KI (Pm-3m): calculated and measured properties

### Bulk modulus
| source | value | notes |
|---|---|---|
| DFT (PBEsol) | 14.67 GPa | calculated |
| PET-OMAD-S (machine-learned potential) | 14 GPa | calculated |
| DFT-LDA | 19.06 GPa | calculated |
| MS2 | 14.42 GPa | calculated |
| r2SCAN meta-GGA | 14.76 GPa | calculated |
| r²SCAN+rVV10 | 17 GPa | calculated |
| PET-MAD-S 1.6 (machine-learned potential) | 14.75 GPa | calculated |
| DFT (PBE) | 12.47 GPa | calculated |
| expt. | 24.2 GPa | 8-coordinate, high-pressure phase |